Computed values

DD-PBE0 on HSE06 geometries run on aluminum nitride (AlN), Ca_Al–Y_Al center, charge +1, spin 1, about Cs symmetry, nucleus: N with 4 Al at 1.85 to 1.90 Å, 2.79 Å from the atom with the most spin, mean of 2 alike (remark: the sign means little, as η is near 1) finished: quadrupolar coupling constant CQ for nitrogen-14 = 0.14 MHz